r²SCAN ΔSCF on r²SCAN+rVV10 geometries run on clean CoSi2(111) with the surface stacking sequence Si/Co/Si, surface Co atom (bonded to 7 Si, and to C of the adsorbate; 0.6 Å below the adsorbate-free surface's top heavy atom) beside intact adsorbed COS, θ = 0.91 nm⁻² (remark: its lab check passed, but had no case like this; at best metastable, as a reacted form is lower) finished: ΔEB(Co 2p3/2) relative to the substrate line = 0.35 eV, initial-state component of the Co 2p3/2 binding energy shift with respect to the substrate line = 0.37 eV, final-state term of ΔEB(Co 2p3/2) relative to the substrate peak = -0.02 eV
RPBE ΔSCF on r²SCAN+rVV10 geometries run on bare Co(0001), surface Co atom (bonded to 9 Co, and to O of the adsorbate; 0.1 Å above the adsorbate-free surface's top heavy atom; one of 3 alike) beside adsorbed atomic O, coverage 1.19 per nm² (remark: about the mean of a spin-split line) finished: ΔEB(Co 2p3/2) relative to the substrate line = 0.02 eV